shorted ZrO2-based FeCAP (Pca21 phase, (001) orientation) with NiSi2(001) electrodes terminated by nickel, 8 cation planes thick, fluorite-type NiSi2 strained to fit the film, abrupt single-domain model, polarization counted from cubic fluorite, planes counted from the interface that the polarization points away from | r2SCAN+rVV10 (remark: not checked against measurements; the electrode is strained by up to 5.8%) | local density of states at the Fermi energy in cation plane 1: 0.042 per eV per cation | local density of states at the Fermi energy in cation plane 2: 0.0022 per eV per cation | local density of states at the Fermi energy in cation plane 3: 0.00012 per eV per cation | local density of states at the Fermi energy in cation plane 4: 1.2e-05 per eV per cation | local density of states at the Fermi energy in cation plane 5: 2.2e-05 per eV per cation | local density of states at the Fermi energy in cation plane 6: 0.00030 per eV per cation
2H-Se2W, defect pair of substitutional N on the Se site and substitutional Nb on the W site, 2H polytype, at the measured lattice, charge 0, Cs symmetry, local vibrational mode: the 3rd highest of 3 | DFT-r2SCAN | harmonic vibrational frequency: 560 cm-1 | localised-mode wavenumber in the harmonic approximation for ¹⁵N rather than ¹⁴N on the defect's N site: 542 cm-1
an isolated pair of neutral Be and Rh atoms, lowest electronic state found, relative to the separate atoms | scalar-relativistic r2SCAN (remark: not checked against measurements) | potential energy of interaction with the atoms 0.4 Å apart: 730.6 eV | potential energy of interaction with the atoms 0.45 Å apart: 524.5 eV | potential energy of interaction with the atoms 0.5 Å apart: 385.8 eV | potential energy of interaction with the atoms 0.6 Å apart: 220.8 eV | potential energy of interaction with the atoms 0.7 Å apart: 130.8 eV | potential energy of interaction with the atoms 0.8 Å apart: 77.57 eV
AlN, defect pair of substitutional Li on the Al site and H at an interstitial site, charge 0, Cs but nearly C3v symmetry, local vibrational mode: the only one, mainly a stretch of N-H | DFT-r2SCAN | harmonic vibrational frequency: 3533 cm-1 | ω_harm (defect H → D): 2571 cm-1 | harmonic vibrational frequency with one ¹⁴N atom 1.01 Å from the defect's H replaced by ¹⁵N: 3526 cm-1